In3Ga2AlN6 (indium gallium aluminum nitride) (Pmm2, No. 25) by PBEsol → electron effective mass 0.08 m_e
HfSn2PtS8 (hafnium tin platinum sulfide) (C2/m, No. 12), under biaxial strain of -3% in the (100) plane by PET-OMAD-S (machine-learned potential) → volume 21.1 Å³/atom
Cs2NaCdF6 (cesium sodium cadmium fluoride) (Fm-3m, No. 225), under an applied pressure of 4 GPa by HSE06 (remark: without LO-TO splitting) → highest zone-center phonon 432 cm-1
MgTiRhAl (F-43m), on the lattice of MgTiRhGa by PBEsol (remark: without LO-TO splitting) → highest zone-center phonon 374 cm-1
La2InSi (P4/mmm), on the lattice of La2InGa by HSE06 → theoretical band gap 0.00 eV
MgGeF4 (Amm2) by PBEsol → lowest optical phonon at the zone centre (negative if imaginary) -73.37 cm⁻¹, mean electronic relative permittivity 3.087, long-wavelength refractive index (mean over directions) 1.757
L12 Pt3Ag (Pm-3m, No. 221), +2% [110] uniaxial strain by PET-OMat-S (machine-learned potential) (remark: without LO-TO splitting) → highest zone-center phonon 187 cm-1
BeAu2SiSe4 (I-42m) by PBEsol+U → volume 21.8 Å³/atom